When CsSnCl3 (space group R3m) is calculated with HSEsol, the calculated band gap is 2.3 eV. As measured, CsSnCl3 (phase not stated) has a band gap of 2.8 eV. We ran HSE06 on Li2SiF6 (space group P42/m) and found that its calculated band gap is 10.1 eV. When Ag3Pd2Mo2Cl13 (space group P-1) is calculated with r2SCAN+U+rVV10, the calculated band gap is 1.0 eV. We ran HSE06 on CuSi2N3 (space group Cmc21) and found that its calculated band gap is 3.4 eV. When TlGdCu2F8 (space group I422) is calculated with r2SCAN, the calculated band gap is 1.8 eV. We ran HSE06 on Ba2AuSb (space group Fm-3m) and found that its calculated band gap is 1.0 eV. When YMnTl (space group P-62m) is calculated with r2SCAN, the calculated band gap is 0.0 eV. When Zr2SnC MAX phase is calculated with r2SCAN, the calculated band gap is 0.0 eV.